Computed values

- HfPbO₃ (Amm2), +2.4% (100) biaxial strain, out-of-plane dimension fixed: r²SCAN mean NN distance 2.106 Å, distance from oxygen to the closest atom in its first coordination shell 2.026 Å, first-shell O bond distance (max.) 2.249 Å
- Bi₃Cu₂Au (P-3m1), lattice fixed to that of AuCu₂Sn₃: PBEsol mean NN distance 2.628 Å, avg. NN distance at the Bi site (6 neighbors) 2.744 Å
- CoAg₃ (Imm2), lattice fixed to that of Ru₃Co: PBEsol mean NN distance 2.528 Å, avg. NN distance at the Ag site (12 neighbors) 2.617 Å
- Mo₂W₃N₅ (Amm2), +1.6% (100) biaxial strain, out-of-plane dimension fixed: PBEsol mean NN distance 2.182 Å, distance from nitrogen to the closest atom in its first coordination shell 2.164 Å, first-shell N bond distance (max.) 2.238 Å